Calculated properties

compound, symmetry, system, method, remark, result
orthorhombic Hf0.5Zr0.5O2(100) on amorphous SiO2, -, Si atom (bonded to 4 O at 1.59 to 1.82 Å; 2.9 Å from the defect's centre; 6.1 Å into the amorphous SiO2 from the other interface) at an O vacancy (charge +2; 4.6 Å into the amorphous SiO2 from the interface) in a stack, HSE06, one small model of the interface; the alloy is an ordered stand-in; atoms move off their sites, "silicon partial atomic charge (IAO scheme, ground state) 1.84 e"
gaseous NH2F, -, name: fluoroamine, binary-encounter-Bethe (BEB) theory on G0W0 levels//ωB97X-D3(BJ), not checked against measurements, total EI cross section (100 eV) 3.88 Å²; total EI cross section (200 eV) 3.42 Å²; total EI cross section (500 eV) 2.18 Å²; total EI cross section (1000 eV) 1.37 Å²
(110) facet of CuCl, -, "reaction Cu* + Cl* + N2H4(g) → Cu vacancy + CuCl(N2H4)(g) at a top Cu atom (originally bonded to 3 Cl), surface area of 1.60 nm² per cell", rev-vdW-DF2//r2SCAN+rVV10, "not checked against measurements; the whole slab distorted, so it may not be the real surface", overall energy of reaction per atom etched 0.69 eV
near-interface H-decorated C_Si defect in the polar-face SiO₂/4H-SiC stack, -, "distance from interface 2 6.4 Å, within 4H-SiC, (0001̄) C-face in contact with SiO₂", HSE06, one site in one model, "net spin moment, q = -1 0.00 Bohr magnetons"
hafnium(IV) oxide, Pca2₁, "Ti_Hf–N_O complex, charge 0, spin 1/2, on the O site with 3 Hf at a mean 2.10 Å, about C1 symmetry, nucleus: Hf with 6 O at 2.02 to 2.26 Å and 1 N at 2.26 Å, 2.26 Å from the atom with the most spin", DD-PBE0 on HSE06 geometries, this charge is never the stable one; the electron may be partly the host's own, Voronoi spin population of the atom -0.005 electrons
cubic zinc monosulfide, -, "H_S, under the most favourable growth conditions for the dopant, Δμ_H = -0.71 eV and Δμ_S = -1.97 eV relative to the elemental phases", r2SCAN with HSE06 band edges, an unsure finite-size correction; not checked against measurements, ΔEf(q = -3) with the Fermi energy at the VBM 12.86 eV
"bare NiSi(010), in the setting Pnma, whose b is the shortest axis", -, "surface Ni atom (bonded to 6 Si, and to Hf of the adsorbate; 1.3 Å below the adsorbate-free surface's top heavy atom; one of 2 alike) beside reacted HfI4 (split into HfI2 (on Ni and Si), I (on Ni) and I (on Si)), coverage 0.89 per nm²", r2SCAN ΔSCF on r2SCAN+rVV10 geometries, "its lab check passed, but had no case like this; the thin slab distorts; the surface is metastable, as it has a lower form; other products may be lower", ΔEB(Ni 2p3/2) relative to the substrate line -0.56 eV; initial-state component of the Ni 2p3/2 binding energy shift with respect to the substrate line -0.46 eV; Ni 2p3/2 final-state shift vs. the substrate line -0.10 eV
aqueous-phase water attack that breaks the Si-O bond of the Si oxynitride model cluster Si(OH)₃-OSi(NH₂)₃, -, "neat H₂O, associative path, 3 added explicit H₂O", r2SCAN-D4/SMD//B3LYP-D4, this method missed its lab check, "ΔG‡(25 °C, largest rise from reactants or any earlier minimum) 67.9 kJ/mol; decadic logarithm of the Eyring–Polanyi rate per bond in s⁻¹ at 25 °C in neat water 0.9"